Computed values

transition-state theory on r2SCAN+rVV10 gives the reaction N-H* + HfCp(NMe2)3 → N-Hf(C5H5)(NMe2)2* + HNMe2 (HfCp(NMe2)3 = (cyclopentadienyl)tris(dimethylamido)hafnium) at a full inhibitor layer of butyltrihydroxysilane (bound by Si(nBu)(OH)3 + NH2* → SiC4H11O3* + NH3; 3.4 per nm²), less one molecule per cell, on amorphous Si3N4 with 4.3 NH2 and 4.3 NH per nm² (1.16 nm² cell, gas at 10 Pa) (remark: not checked against measurements; an unconfirmed saddle; its edge-sharing tetrahedra may be unusually reactive; one patch of a glass that a learned potential made; the reference layer relaxed to a lower form; the slab has a lower form; with estimated vibrations) a log10(ν / s⁻¹) of the reaction out of the adsorbed state at 250 °C of 11.0 and a log10[k(250 °C)/s⁻¹] for the adsorbed precursor state reacting of -9.6.

transition-state theory on ωB97M-V//PBE0-D3(BJ) predicts that the gas-phase reaction ZnCl(OiPr) → ZnHCl + Me2CO (remark: not checked against measurements) has a log10 k_uni (s⁻¹) in the high-pressure limit at 200 °C of -1.7, a log10 k_uni (s⁻¹) in the high-pressure limit at 300 °C of 0.9 and a log10 k_uni (s⁻¹) in the high-pressure limit at 400 °C of 2.8.

HSE06-D3(BJ)//r2SCAN+rVV10 gives the reaction O-H* + MoOF4 → O-MoOF3* + HF at a full inhibitor layer of (dimethylamino)trimethylsilane (bound by SiMe3(NMe2) + H* → SiC3H9* + C2H7N; 2.7 per nm²), less one molecule per cell, on amorphous Al2O3 with 7.2 OH per 100 Å² of surface (1.11 nm² supercell) (remark: not checked against measurements; one patch of a glass that a learned potential made; the slab has a lower form) an apparent activation energy relative to the separated reactants of -0.71 eV, a ΔE‡ (from the adsorbed state) of 0.76 eV, an ETS(inhibited) − ETS(uninhibited), each at its best site of 0.61 eV, an energy of the adsorbed products relative to the separated reactants of -2.10 eV and an overall reaction energy, separated reactants to separated products of -1.17 eV.

r2SCAN+rVV10 predicts that Si on S's site in 2H-MoS2 (space group P63/mmc) has a net atomic charge of Si from Bader analysis, defect charge state 0 of 0.19 e, a net atomic charge of Si from Bader analysis, defect charge state -1 of 0.15 e and a net atomic charge of Si from Bader analysis, defect charge state -2 of 0.04 e.